With hybrid DFT (HSE06), we obtain for an O vacancy in a stack of monoclinic HfO2(001) between TaN(001) electrodes (2.0 Å from the electrode's outer plane at interface 1, at a site bonded to 2 Hf + 1 Ta, 7.5×10¹³ per cm²) (remark: one site in one model; the defect moves or rebonds away from this site; not checked against measurements) an E_f(EF,electrode) relative to molecular O2 of 4.77 eV, a scavenging energy for moving this site's O to an interstitial site inside the electrode (negative = favourable) of 2.70 eV, a scavenging energy for moving this site's O into an existing N vacancy in the electrode (negative = favourable) of 2.29 eV and an energy to move O from this site to the nearer interface (negative if favorable) of -1.36 eV. With LAK, we obtain for N on O's site in a stack of amorphous Al2O3 between Mo(110) electrodes (4.9 Å from the electrode's outer plane at interface 1, in the amorphous Al2O3, at a site bonded to 3 Al, 8.9×10¹³ per cm²) (remark: one site in one model; includes a wider rearrangement of the stack; not checked against measurements) a formation energy at the Fermi energy of the electrode, using N2 and O2 molecules as chemical potential references of 3.86 eV. With LAK, we obtain for O at N's lattice site in an m-HfO2(010) stack between TiN(001) electrodes (interface 1, electrode-side interfacial plane, coordination 5 Ti, 9.4×10^13 cm^-2) (remark: one site in one model; not checked against measurements) a formation energy at the Fermi energy of the electrode, using O2 and N2 molecules as chemical potential references of -2.14 eV. With hybrid DFT (HSE06), we obtain for O_i in the W(110)/a-HfO2/W(110) stack with 6.2 excess O per nm² (interface 2, 1.4 Å from the electrode's surface plane, 8.8×10¹³ /cm²) (remark: one site in one model; not checked against measurements) an E_f(EF,electrode) relative to molecular O2 of -3.99 eV. With DFT (r2SCAN), we obtain for oxygen vacancy in TaN(001)/a-SiO2/TaN(001) stack with 4.0 extra O atoms per nm² (8.0 angstrom from the electrode's outer atomic plane at interface no. 2, inside non-crystalline SiO2, bonding partners 2 Si, 8.0×10¹³ per square centimetre) (remark: one site in one model; not checked against measurements) an E_f(EF,electrode) relative to molecular O2 of 5.45 eV and an energy to move O from this site to the nearer interface (negative if favorable) of 1.71 eV. With DFT (r2SCAN), we obtain for single missing O atom in a stack of monoclinic ZrO2(010) between two TiN(001) electrodes with 5.5 further O atoms per nm² (in m-ZrO2, 4.2 Å from the outermost atomic plane of the electrode at interface 2, coordinated by 3 Zr, 9.2×10¹³ cm⁻²) (remark: one site in one model; not checked against measurements) an E_f(EF,electrode) relative to molecular O2 of 4.57 eV, a gettering energy of this site's O into the electrode on an inner N site, the N moving towards the interface or into it (negative if exothermic) of 3.71 eV, a scavenging energy for moving this site's O into an existing N vacancy in the electrode (negative = favourable) of -0.28 eV and an energy to move O from this site to the nearer interface (negative if favorable) of 2.71 eV. With LAK, we obtain for V_O in a Ti3AlC(001)/m-HfO2(001)/Ti3AlC(001) stack (in m-HfO2, 4.9 Å from the outermost atomic plane of the electrode at interface 2, coordinated by 3 Hf, 7.5×10¹³ cm⁻²) (remark: one site in one model; not checked against measurements) an E_f(EF,electrode) relative to molecular O2 of 6.74 eV, a scavenging energy for moving this site's O to an interstitial site inside the electrode (negative = favourable) of 2.89 eV, a scavenging energy for moving this site's O into an existing C vacancy in the electrode (negative = favourable) of 1.58 eV and an energy to move O from this site to the nearer interface (negative if favorable) of 1.50 eV. Calculations on Si on Zr's site in a stack of orthorhombic Hf0.5Zr0.5O2 between W(001) electrodes with 6.0 more O per nm² (depth 3.5 Å in the orthorhombic Hf0.5Zr0.5O2 film, measured from the electrode's outer plane at interface 1, site with 7 O nearest neighbors, 7.5×10¹³ cm⁻²) with DFT (PBEsol) (remark: one site in one model; the defect moves or rebonds away from this site; includes a wider rearrangement of the stack; not checked against measurements) yield a formation energy with the Fermi level aligned to that of the electrode, using Si and hcp Zr as reference states of 3.65 eV. Calculations on interstitial C in a stack of orthorhombic Hf0.5Zr0.5O2 between TiN(111) electrodes with 5.6 more O per nm² (interface 1, 1.4 Å from the electrode's surface plane, 6.3×10¹³ /cm²) with DFT (PBEsol) (remark: one site in one model; the defect moves or rebonds away from this site; not checked against measurements) yield a formation energy at the electrode's Fermi level (against graphite) of -0.60 eV. Calculations on Si_Hf in a stack of (010)-oriented m-HfO2 between (110)-oriented Mo electrodes (d = 2.9 Å from the electrode's outermost plane, interface 1, 1 Mo + 5 O coordination, 9.4×10¹³ cm^-2) with DFT (PBEsol) (remark: one site in one model; includes another atom's leaving its site; not checked against measurements) yield a formation energy with the Fermi level aligned to that of the electrode, using Si and hcp Hf as reference states of 2.91 eV. Calculations on the O vacancy in Pt(111)/m-HfO2(010)/Pt(111) (d = 2.1 Å from the electrode's outermost plane, interface 1, 2 Hf + 1 Pt coordination, 9.4×10¹³ cm^-2) with hybrid DFT (HSE06) (remark: one site in one model; run without spin; not checked against measurements) yield an E_f(EF,electrode) relative to molecular O2 of 2.28 eV, a scavenging energy for moving this site's O to an interstitial site inside the electrode (negative = favourable) of 3.45 eV and an energy to move O from this site to the nearer interface (negative if favorable) of 0.08 eV. With hybrid DFT (HSE06), we obtain for vacant O site in a stack of non-crystalline Al2O3 between W(110) contacts (d = 1.4 Å from the electrode's outermost plane, interface 1, 1 Al + 3 W coordination, 8.8×10¹³ cm^-2) (remark: one site in one model; not checked against measurements) an E_f(EF,electrode) relative to molecular O2 of 4.18 eV and a scavenging energy for moving this site's O to an interstitial site inside the electrode (negative = favourable) of 4.89 eV. Calculations on Cl-for-O substitution in the TaN(001)/a-Al2O3/TaN(001) stack (excess O: 4.8 nm⁻²) (d = 2.0 Å from the electrode's outermost plane, interface 1, 2 Al + 1 Ta coordination, 8.0×10¹³ cm^-2) with DFT (r2SCAN) (remark: one site in one model; not checked against measurements) yield a formation energy at the Fermi energy of the electrode, using Cl2 and O2 molecules as chemical potential references of 3.68 eV.